{"formula": "amorphous Ga-Zn oxide (Ga:Zn = 1:2)", "case": "O atom (neighbours Ga at 1.83 Å (which has 4 O), Ga at 1.87 Å (4 O), Zn at 2.03 Å (4 O)), defect-free, quenched sample 6, 1 eV broadening, energy scale calibrated to ZnO's measured peak", "xc": "r2SCAN with half a core hole", "remark": "such values missed their lab check; a learned potential made the glass", "O K-edge onset energy (σ = 0.25 Mb) [eV]": 532.81, "center of gravity of the O K-edge absorption from 528 to 548 eV [eV]": 538.87, "O K-edge XANES peak energy (peak 1 of 2) [eV]": 535.8, "absorption peak position E_peak at the O K edge (peak 2 of 2) [eV]": 543.7}
{"formula": "In-Zn-O in the amorphous phase (In:Zn at. ratio 2:1)", "case": "O atom (neighbours Zn at 2.02 Å (which has 4 O), In at 2.20 Å (6 O), In at 2.20 Å (5 O), In at 2.34 Å (6 O)), non-defective cell, melt-quench realization 6, spectrum broadened by 1 eV, photon energies calibrated using the experimental ZnO peak", "xc": "r2SCAN with a full core hole", "remark": "such values missed their lab check; a learned potential made the glass", "O K-edge onset energy (σ = 0.25 Mb) [eV]": 531.32, "center of gravity of the O K-edge absorption from 528 to 548 eV [eV]": 538.02, "O K-edge XANES peak energy (peak 1 of 3) [eV]": 533.9, "absorption peak position E_peak at the O K edge (peak 2 of 3) [eV]": 536.8, "hν at O K-edge XAS peak 3 of 3 [eV]": 538.8}
{"formula": "Ga-Zn-O in the amorphous phase (Ga:Zn at. ratio 1:5)", "case": "O atom (of a hydroxyl; neighbours Zn at 1.94 Å (which has 4 O), Zn at 2.05 Å (4 O), Zn at 2.07 Å (4 O); H at 1.003 Å; 1.0 Å from the defect) at interstitial H (charge +1; as a hydroxyl; nearest metals Zn at 2.4 Å, Zn at 2.4 Å, Zn at 2.6 Å, Zn at 2.8 Å and Zn at 2.8 Å), broadening of 1 eV, energy axis shifted so the ZnO peak matches experiment", "xc": "r2SCAN with half a core hole", "remark": "such values missed their lab check; a learned potential made the glass; includes a lasting rearrangement of the glass", "O K-edge onset energy (σ = 0.25 Mb) [eV]": 533.87, "center of gravity of the O K-edge absorption from 528 to 548 eV [eV]": 540.25, "O K-edge absorption peak energy (single peak) [eV]": 540.8}
{"formula": "a-InGaZnO4 (cooling rate 270 K/ps)", "case": "O atom (neighbours Ga at 1.93 Å (which has 5 O), Zn at 2.03 Å (5 O), In at 2.12 Å (6 O), In at 2.28 Å (6 O)), defect-free, quenched sample 5, rearranged to a lower-energy structure, broadened by 1 eV, energy axis aligned to the experimental ZnO peak", "xc": "r2SCAN with half a core hole", "remark": "such values missed their lab check; a learned potential made the glass", "O K-edge onset energy (σ = 0.25 Mb) [eV]": 532.17, "center of gravity of the O K-edge absorption from 528 to 548 eV [eV]": 538.83, "O K-edge XANES peak energy (peak 1 of 2) [eV]": 534.5, "absorption peak position E_peak at the O K edge (peak 2 of 2) [eV]": 539.8}
{"formula": "Ga-Zn-O in the amorphous phase (Ga:Zn at. ratio 5:1)", "case": "O atom (of a hydroxyl; neighbours Ga at 1.92 Å (which has 5 O), Ga at 1.95 Å (4 O); H at 0.989 Å; 0.99 Å from the defect) at interstitial H (charge +1; as a hydroxyl; nearest metals Ga at 2.4 Å, Ga at 2.4 Å, Ga at 2.4 Å, Ga at 2.5 Å and Ga at 2.9 Å), broadening of 1 eV, energy axis shifted so the ZnO peak matches experiment", "xc": "r2SCAN with half a core hole", "remark": "such values missed their lab check; a learned potential made the glass", "O K-edge onset energy (σ = 0.25 Mb) [eV]": 534.45, "center of gravity of the O K-edge absorption from 528 to 548 eV [eV]": 540.44, "O K-edge XANES peak energy (peak 1 of 2) [eV]": 536.1, "absorption peak position E_peak at the O K edge (peak 2 of 2) [eV]": 540.1}
{"formula": "amorphous In-Ga-Zn-O (In:Ga:Zn = 1:3:2)", "case": "O atom (neighbours Ga at 1.81 Å (which has 4 O), Ga at 1.86 Å (4 O), Zn at 1.97 Å (4 O)), non-defective cell, melt-quench realization 6, spectrum broadened by 1 eV, photon energies calibrated using the experimental ZnO peak", "xc": "r2SCAN with a full core hole", "remark": "such values missed their lab check; a learned potential made the glass", "O K-edge onset energy (σ = 0.25 Mb) [eV]": 532.62, "center of gravity of the O K-edge absorption from 528 to 548 eV [eV]": 538.66, "O K-edge XANES peak energy (peak 1 of 2) [eV]": 535.3, "absorption peak position E_peak at the O K edge (peak 2 of 2) [eV]": 537.0}
{"formula": "In-Zn-O in the amorphous phase (In:Zn at. ratio 1:2)", "case": "mean spectrum of 8 random O atoms, non-defective cell, melt-quench realization 7, spectrum broadened by 1 eV, photon energies calibrated using the experimental ZnO peak", "xc": "r2SCAN with half a core hole", "remark": "such values missed their lab check; a learned potential made the glass", "O K-edge onset energy (σ = 0.25 Mb) [eV]": 531.51, "center of gravity of the O K-edge absorption from 528 to 548 eV [eV]": 538.53, "O K-edge XANES peak energy (peak 1 of 2) [eV]": 535.0, "absorption peak position E_peak at the O K edge (peak 2 of 2) [eV]": 537.6}
{"formula": "In-Ga-O in the amorphous phase (In:Ga at. ratio 1:5)", "case": "O atom (neighbours Ga at 1.87 Å (which has 5 O), Ga at 1.96 Å (5 O), Ga at 1.99 Å (5 O)), non-defective cell, melt-quench realization 4, spectrum broadened by 1 eV, photon energies calibrated using the experimental ZnO peak", "xc": "r2SCAN with half a core hole", "remark": "such values missed their lab check; a learned potential made the glass", "O K-edge onset energy (σ = 0.25 Mb) [eV]": 532.30, "center of gravity of the O K-edge absorption from 528 to 548 eV [eV]": 539.38, "O K-edge XANES peak energy (peak 1 of 3) [eV]": 534.6, "absorption peak position E_peak at the O K edge (peak 2 of 3) [eV]": 540.8, "hν at O K-edge XAS peak 3 of 3 [eV]": 547.0}
{"formula": "In-Ga-O in the amorphous phase (In:Ga at. ratio 1:1)", "case": "O atom (neighbours Ga at 1.84 Å (which has 4 O), In at 2.09 Å (5 O), Ga at 2.19 Å (5 O)), non-defective cell, melt-quench realization 8, spectrum broadened by 1 eV, photon energies calibrated using the experimental ZnO peak", "xc": "r2SCAN with half a core hole", "remark": "such values missed their lab check; a learned potential made the glass", "O K-edge onset energy (σ = 0.25 Mb) [eV]": 531.35, "center of gravity of the O K-edge absorption from 528 to 548 eV [eV]": 538.88, "O K-edge XANES peak energy (peak 1 of 4) [eV]": 533.9, "absorption peak position E_peak at the O K edge (peak 2 of 4) [eV]": 537.8, "hν at O K-edge XAS peak 3 of 4 [eV]": 540.5, "energy position of peak 4 of 4 in the O K-edge X-ray absorption near-edge structure [eV]": 546.5}
{"formula": "amorphous In-Ga-Zn-O (In:Ga:Zn = 2:3:1)", "case": "O atom (neighbours Ga at 1.80 Å (which has 5 O), In at 2.03 Å (6 O), In at 2.11 Å (6 O); 3.92 Å from the defect) at an O vacancy (charge 0; the missing O was bonded to 1 In, 1 Ga and 2 Zn; nearest metals Ga at 1.3 Å, Zn at 1.8 Å, Zn at 1.9 Å, In at 2.4 Å and In at 3.3 Å), broadening of 1 eV, energy axis shifted so the ZnO peak matches experiment", "xc": "LAK with a full core hole on r2SCAN geometries", "remark": "such values missed their lab check; a learned potential made the glass", "O K-edge onset energy (σ = 0.25 Mb) [eV]": 532.26, "center of gravity of the O K-edge absorption from 528 to 548 eV [eV]": 538.87, "O K-edge XANES peak energy (peak 1 of 2) [eV]": 537.9, "absorption peak position E_peak at the O K edge (peak 2 of 2) [eV]": 545.5}
{"formula": "In-Zn-O in the amorphous phase (In:Zn at. ratio 5:1)", "case": "O atom (neighbours Zn at 2.09 Å (which has 4 O), In at 2.11 Å (5 O), In at 2.16 Å (5 O), In at 2.21 Å (6 O)), non-defective cell, melt-quench realization 6, spectrum broadened by 1 eV, photon energies calibrated using the experimental ZnO peak", "xc": "LAK with a full core hole on r2SCAN geometries", "remark": "such values missed their lab check; a learned potential made the glass", "O K-edge onset energy (σ = 0.25 Mb) [eV]": 531.79, "center of gravity of the O K-edge absorption from 528 to 548 eV [eV]": 538.03, "O K-edge XANES peak energy (peak 1 of 2) [eV]": 533.5, "absorption peak position E_peak at the O K edge (peak 2 of 2) [eV]": 535.2}
{"formula": "amorphous In-Ga-Zn-O (In:Ga:Zn = 1:1:4)", "case": "O atom (neighbours Ga at 1.89 Å (which has 4 O), Zn at 1.95 Å (4 O), Zn at 2.12 Å (5 O), Zn at 2.17 Å (4 O)), non-defective cell, melt-quench realization 5, spectrum broadened by 1 eV, photon energies calibrated using the experimental ZnO peak", "xc": "LAK with a full core hole on r2SCAN geometries", "remark": "such values missed their lab check; a learned potential made the glass", "O K-edge onset energy (σ = 0.25 Mb) [eV]": 532.27, "center of gravity of the O K-edge absorption from 528 to 548 eV [eV]": 538.43, "O K-edge XANES peak energy (peak 1 of 2) [eV]": 535.4, "absorption peak position E_peak at the O K edge (peak 2 of 2) [eV]": 536.9}
{"formula": "amorphous In-Ga oxide (In:Ga = 1:2)", "case": "O atom (neighbours Ga at 1.86 Å (which has 5 O), Ga at 1.89 Å (6 O), Ga at 1.94 Å (5 O)), defect-free, quenched sample 2, 1 eV broadening, energy scale calibrated to ZnO's measured peak", "xc": "LAK with a full core hole on r2SCAN geometries", "remark": "such values missed their lab check; a learned potential made the glass", "O K-edge onset energy (σ = 0.25 Mb) [eV]": 532.80, "center of gravity of the O K-edge absorption from 528 to 548 eV [eV]": 538.88, "O K-edge XANES peak energy (peak 1 of 3) [eV]": 534.3, "absorption peak position E_peak at the O K edge (peak 2 of 3) [eV]": 539.4, "hν at O K-edge XAS peak 3 of 3 [eV]": 544.7}
{"formula": "amorphous In-Ga-Zn-O (In:Ga:Zn = 1:4:1)", "case": "random O atom, pristine", "xc": "LAK with a full core hole on r2SCAN geometries", "remark": "such values missed their lab check; a learned potential made the glass", "64-site average of the O K-shell photoabsorption threshold Eth (0.25 Mb crossing, 1 eV smearing, calibrated to the experimental ZnO peak position) [eV]": 532.43, "O K-edge XANES onset energy (minimum across 64 sites, 0.25 Mb cross-section criterion, 1 eV broadening, energy scale aligned with the measured ZnO peak) [eV]": 531.34, "64-site maximum of the O K-shell photoabsorption threshold Eth (0.25 Mb crossing, 1 eV smearing, calibrated to the experimental ZnO peak position) [eV]": 533.23, "1σ(E_onset) for O K-edge absorption over 64 sites [eV]": 0.41, "mean O K-edge onset energy of the 12 sites coordinated by 2 Ga and 1 Zn (at a cross section of 0.25 Mb, 1 eV broadening, aligned to the experimental ZnO peak) [eV]": 532.51, "site-averaged O K-edge XANES onset energy (14 sites with 3 Ga nearest neighbors, 0.25 Mb cross-section criterion, 1 eV broadening, energy scale aligned with the measured ZnO peak) [eV]": 532.67}
{"formula": "amorphous In-Ga-Zn-O (In:Ga:Zn = 2:1:3)", "case": "O atom (neighbours Zn at 2.08 Å (which has 4 O), In at 2.11 Å (4 O), In at 2.11 Å (5 O), In at 2.35 Å (6 O); 1.98 Å from the defect) at an O vacancy (charge +2; the missing O was bonded to 2 In and 2 Zn; nearest metals Zn at 2.1 Å, In at 2.3 Å, In at 2.3 Å, Zn at 2.4 Å and Zn at 3.5 Å), broadening of 1 eV, energy axis shifted so the ZnO peak matches experiment", "xc": "r2SCAN with half a core hole", "remark": "such values missed their lab check; a learned potential made the glass", "O K-edge onset energy (σ = 0.25 Mb) [eV]": 531.12, "center of gravity of the O K-edge absorption from 528 to 548 eV [eV]": 538.47, "O K-edge XANES peak energy (peak 1 of 4) [eV]": 533.1, "absorption peak position E_peak at the O K edge (peak 2 of 4) [eV]": 536.4, "hν at O K-edge XAS peak 3 of 4 [eV]": 539.2, "energy position of peak 4 of 4 in the O K-edge X-ray absorption near-edge structure [eV]": 542.8}
{"formula": "amorphous In-Ga-Zn-O (In:Ga:Zn = 1:3:6)", "case": "O atom (of a hydroxyl; neighbours Zn at 2.01 Å (which has 4 O), Zn at 2.01 Å (4 O), Ga at 2.03 Å (5 O); H at 0.997 Å; 1.0 Å from the defect) at interstitial H (charge +1; as a hydroxyl; nearest metals Zn at 2.3 Å, Zn at 2.4 Å, Ga at 2.5 Å, Zn at 2.6 Å and Ga at 2.7 Å), broadening of 1 eV, energy axis shifted so the ZnO peak matches experiment", "xc": "LAK with a full core hole on r2SCAN geometries", "remark": "such values missed their lab check; a learned potential made the glass", "O K-edge onset energy (σ = 0.25 Mb) [eV]": 533.92, "center of gravity of the O K-edge absorption from 528 to 548 eV [eV]": 539.89, "O K-edge XANES peak energy (peak 1 of 2) [eV]": 536.9, "absorption peak position E_peak at the O K edge (peak 2 of 2) [eV]": 539.4}